crystal  case  method  remark  result
gaseous CClBr3  name: tribromochloromethane  CCSD(T)//ωB97X-D3(BJ)  not checked against measurements  electron affinity (vertical) 0.51 eV; adiabatic electron affinity EA_ad 1.46 eV
gaseous MnO  name: manganese monoxide  B2GP-PLYP-D3(BJ)//ωB97X-D3(BJ)  not checked against measurements; spin-contaminated  electron affinity (vertical) 1.54 eV; adiabatic electron affinity EA_ad 1.56 eV; vertical detachment energy of the anion 1.62 eV
gaseous NiF3  name: nickel trifluoride  ωB97M-V//ωB97X-D3(BJ)  not checked against measurements  electron affinity (vertical) 4.34 eV; adiabatic electron affinity EA_ad 4.84 eV; vertical detachment energy of the anion 5.34 eV
gaseous FeI(CO)3  name: tricarbonyliodoiron  B2GP-PLYP-D3(BJ)//ωB97X-D3(BJ)  not checked against measurements; a ground state's spin is unsure; probably a little low, as the bonds to iodine come out too short  electron affinity (vertical) 0.96 eV
gaseous Sb(NMe2)  name: (dimethylamido)antimony  B2GP-PLYP-D3(BJ)//ωB97X-D3(BJ)  not checked against measurements; a ground state's spin is unsure  electron affinity (vertical) 0.86 eV; adiabatic electron affinity EA_ad 0.97 eV
gaseous CoCp  name: (cyclopentadienyl)cobalt  ωB97M-V//ωB97X-D3(BJ)  not checked against measurements  electron affinity (vertical) 0.55 eV
gaseous FeBr2(CO)  name: dibromo(carbonyl)iron  PBE0-D3(BJ)//ωB97X-D3(BJ)  not checked against measurements; the double hybrid and the other functionals disagree  electron affinity (vertical) 1.78 eV
gaseous GeCl2I  name: dichloroiodogermyl radical  B2GP-PLYP-D3(BJ)//ωB97X-D3(BJ)  not checked against measurements; probably a little low, as the bonds to iodine come out too short  electron affinity (vertical) 2.89 eV; vertical detachment energy of the anion 4.21 eV
gaseous AlBr  name: aluminium monobromide  PBE0-D3(BJ)//ωB97X-D3(BJ)  not checked against measurements  electron affinity (vertical) 0.29 eV; adiabatic electron affinity EA_ad 0.40 eV; vertical detachment energy of the anion 0.49 eV
gaseous MoI  name: molybdenum monoiodide  ωB97M-V//ωB97X-D3(BJ)  not checked against measurements; probably a little low, as the bonds to iodine come out too short  electron affinity (vertical) 1.18 eV; vertical detachment energy of the anion 1.44 eV
gaseous OsS  name: osmium monosulfide  ωB97M-V//ωB97X-D3(BJ)  not checked against measurements; includes a large, rough spin-orbit shift  electron affinity (vertical) 2.16 eV; adiabatic electron affinity EA_ad 2.17 eV; vertical detachment energy of the anion 2.19 eV
gaseous PtI4  name: platinum tetraiodide  PBE0-D3(BJ)//ωB97X-D3(BJ)  not checked against measurements; probably a little low, as the bonds to iodine come out too short  electron affinity (vertical) 3.94 eV; vertical detachment energy of the anion 4.10 eV